First-principles data

| formula | case | method | result |
|---|---|---|---|
| surface-bound O atom on a slab of NiSi(111) with Ni and Si in the top layer | axes b < a < c, 1.3 O atoms/nm², most stable site | rev-vdW-DF2 | O height above the topmost atoms of the clean surface 0.81 Å; O–Si nearest-neighbour distance 1.70 Å; Bader charge of the oxygen atom -1.56 e |
| subsurface interstitial O under the Pd(100) surface | 1.6 O atoms/nm², most stable site up to 2.15 Å deep | rev-vdW-DF2 | O height above the topmost atoms of the clean surface -0.44 Å; O–Pd nearest-neighbour distance 1.96 Å; Bader charge of the oxygen atom -0.71 e |
| CoSi(100) slab with one O atom substituted at the Si site 3.0 Å below its Co/Si-terminated surface | O moves off-site on relaxation | rev-vdW-DF2 | O height above the topmost atoms of the clean surface -1.90 Å; off-centre displacement of the oxygen atom 1.43 Å; O–Si nearest-neighbour distance 1.76 Å; O–Co nearest-neighbour distance 1.86 Å; Bader charge of the oxygen atom -1.24 e; greatest distance moved by a host atom 0.34 Å |
| O_Co in FM Co(0001) (site depth 4.0 Å) | O moves off-site on relaxation | rev-vdW-DF2 | O height above the topmost atoms of the clean surface -3.95 Å; off-centre displacement of the oxygen atom 0.84 Å; O–Co nearest-neighbour distance 1.89 Å; Bader charge of the oxygen atom -0.94 e; change in the slab's magnetic moment -0.8 μB; greatest distance moved by a host atom 0.10 Å |
| O in place of one Ru atom 0.2 Å below the Ru/Si-terminated CsCl-type RuSi(110) surface | O relaxes off the site | rev-vdW-DF2 | O height above the topmost atoms of the clean surface 0.91 Å; off-centre displacement of the oxygen atom 2.15 Å; O–Si nearest-neighbour distance 1.62 Å; Bader charge of the oxygen atom -1.30 e; greatest distance moved by a host atom 0.24 Å |
| subsurface O_i beneath Al/Sc-terminated Al₃Sc(111) | weakest-bound O at 4.6 atoms/nm² (4/cell), most stable subsurface site at depth ≤ 2.15 Å, others still adsorbed | rev-vdW-DF2 | O height above the topmost atoms of the clean surface -0.52 Å; O–Al nearest-neighbour distance 1.84 Å; O–Sc nearest-neighbour distance 2.12 Å; shortest distance from this oxygen atom to another oxygen atom of the layer 2.55 Å; Bader charge of the oxygen atom -1.74 e |
| adsorbed O atom on the Ru(101̄0) surface | oxygen coverage of 1.4 nm⁻², most stable position | rev-vdW-DF2 | O height above the topmost atoms of the clean surface 1.08 Å; O–Ru nearest-neighbour distance 2.02 Å; Bader charge of the oxygen atom -0.83 e |
| substitutional O on one Si site 5.6 Å below the Si-terminated ZrSi₂(021) surface | axes c < a < b | rev-vdW-DF2 | O height above the topmost atoms of the clean surface -4.91 Å; off-centre displacement of the oxygen atom 0.78 Å; O–Si nearest-neighbour distance 1.81 Å; O–Zr nearest-neighbour distance 2.20 Å; Bader charge of the oxygen atom -1.44 e; greatest distance moved by a host atom 0.15 Å |